When the (11-20) surface of LiCrSe2 (P-3m1) (10.9 Å film) is calculated with GGA-PBEsol, the work function φ is 4.8 eV.

We ran HSE06 on the (010) surface of Ag3Zn3Ga2 (C2/m) (5.1 Å film) and found that its work function φ is 4.0 eV.

When the (101) surface of Ti3MoCo2 (P4/mmm) (5.7 Å film) is calculated with HISS, the work function φ is 3.9 eV.

When the (110) surface of Ti4WRu3 (P4/mmm) (10.8 Å film) is calculated with r2SCAN+rVV10, the work function φ is 4.6 eV.

When the (110) surface plane of monoclinic Pt2Ni8Ga (No. 12) (6.9 Å film) is calculated with GGA-PBEsol, the work function φ is 4.9 eV.

We ran HSE06 on a (11-20)-oriented slab of Ba2Pt (about 9 Å thick, with Co for the outermost Pt) and found that its work function φ is 2.1 eV.

When a (110)-oriented slab of Fe4PtNi (about 8 Å thick (on the ordered crystal's own axes), with Ru for the outermost Fe) is calculated with HSEsol (remark: doubtful), the work function φ is 5.2 eV.

We ran GGA-PBEsol on a (010)-oriented slab of CaMg5Sn6 (about 14 Å thick ({110} on the underlying tetragonal axes), with Li for the outermost Mg) (remark: doubtful) and found that its work function φ is 3.7 eV.

We ran GGA-PBEsol on the (110) surface plane of B2 ScZn (No. 221) (9.3 Å film) and found that its work function φ is 3.8 eV.

We ran BLYP on the (11-20) surface plane of rhombohedral CaMgAu2 (No. 166) (4.7 Å film) and found that its work function φ is 2.1 eV.

We ran r²SCAN on the (11-20) surface plane of rhombohedral Ti3InS6 (No. 148) (5.8 Å film) and found that its work function φ is 4.6 eV.

We ran vdW-DF-cx on the (001) surface plane of orthorhombic Ba3Sr (No. 63) (13.7 Å film) and found that its work function φ is 0.6 eV.